Simulation summary

formula	symmetry	system	functional	remark	result
manganese cobalt boride Mn3CoB2	No. 42	-	GGA-PBEsol	-	density of states within about 0.4 eV of the Fermi energy 1.110 states/eV per atom; spin polarization near the Fermi level 33.19 %; arithmetic mean of the Voigt and Reuss shear moduli 145.1 GPa; Young's modulus E in the Hill approximation 376.9 GPa; largest normal-mode wavenumber at the simulation cell's Brillouin-zone center 608.8 cm-1; maximum local spin moment 0.955 μB
rubidium lithium aluminum fluoride Rb2LiAlF6	No. 164	-3% biaxial strain in (11-20), no Poisson relaxation	GGA-PBEsol	-	lowest zone-center optical phonon frequency (negative if imaginary) 56.60 cm-1
intermetallic MoPt2Cu	No. 123	-	GGA-PBEsol	-	E_f -0.31 eV/atom
tantalum titanium nickel germanide TaTiNi2Ge4	No. 99	at 10 GPa	GGA-PBEsol	-	density of states within about 0.2 eV of the Fermi energy 0.721 states/eV per atom; spin polarization near the Fermi level -0.45 %; maximum local spin moment 0.140 μB
NiMgGa	Amm2	-	HSE12s	doubtful: the k-mesh, or the interpolation on it, may be too coarse	density of states within about 0.2 eV of the Fermi energy 0.347 states/eV per atom
ordered AgHgScTe0.5S2.5	No. 1	-	vdW-DF-cx	doubtful: it includes the strain energy of another functional's geometry	E_f -0.83 eV/atom
IrSbP	No. 14	-	SevenNet-0 (machine-learned potential)	-	lowest zone-center optical phonon frequency (negative if imaginary) 47.69 cm-1
AlBN2	No. 160	at 6 GPa	SCAN0	-	calculated minimum direct band gap 6.528 eV
ordered In0.5Al0.5P0.75As0.25	No. 160	ε_[0001] = +2%, uniaxial	r²SCAN	doubtful	static dielectric constant ε0 11.5
Pb5C4Ge	I-4m2	-	GGA-PBEsol	-	density of states within about 0.2 eV of the Fermi energy 0.147 states/eV per atom
ordered AlP0.6Sb0.4	No. 119	-	SCAN	-	mean atomic volume 23.7 Å³ per atom
Rb4HCl2Br	No. 10	-	GGA-PBEsol	-	mean atomic volume 34.9 Å³ per atom
Cs2Ca2AsSb	P4mm	-	r²SCAN	-	mean atomic volume 40.5 Å³ per atom
ordered ZrTe0.75Se1.25	No. 8	-	HSE06+D3(BJ)	doubtful: it includes the strain energy of another functional's geometry	ZrTe2–ZrSe2 mixing energy (P-3m1 endmembers as reference) 14.04 meV atom⁻¹
Ca2Pd2CoNiP4	No. 21	-	r²SCAN	-	net magnetization 0.15 μ_B/atom
TiBC	No. 194	lattice fixed to that of ScBC	GGA-PBEsol	-	product of resistivity and electron mean free path along the c direction 5.429 10⁻¹⁶ Ω m²
sodium mercury fluoride Na3HgF6	No. 146	-	PET-MAD-S 1.6 (machine-learned potential)	-	bulk modulus 45 GPa
K3H2F	No. 139	-	r²SCAN	-	a-axis lattice constant 3.896 Å; c lattice constant 16.55 Å; density ρ 1.829 g/cc; mean nearest-neighbor separation 2.712 Å
AlInSbBi	Pmm2	-	PET-OMAD-S+D3(BJ) (machine-learned potential)	-	E_f 0.09 eV/atom
ordered Cd0.5Hg0.25Zn0.25S	No. 160	-	HSE	doubtful: it includes the strain energy of another functional's geometry	E_f -0.64 eV/atom
intermetallic VRuIrGa	No. 216	-	LDA	-	elastic stiffness constant C12 262.6 GPa; elastic stiffness constant C44 108.9 GPa; maximum local spin moment 0.691 μB; Poisson's ratio from the Hill-averaged bulk and shear moduli 0.398; longitudinal sound velocity vl (polycrystalline) 5.254 km s⁻¹; vt (polycrystal) 2.162 km s⁻¹
Ru3As7P5	No. 1	ε_[010] = +2%, uniaxial	PET-MAD-S 1.6 (machine-learned potential)	-	mean atomic volume 17.9 Å³ per atom
silver manganese lead selenide Ag2MnPbSe4	No. 121	-	PET-OMat-S (machine-learned potential)	without LO-TO splitting	top zone-centre optical mode 243 cm-1
vanadium iron antimonide VFeSb	No. 194	ε_[1-100] = +1.5%, uniaxial	PBEsol+SOC	doubtful	net magnetization 0.16 μ_B/atom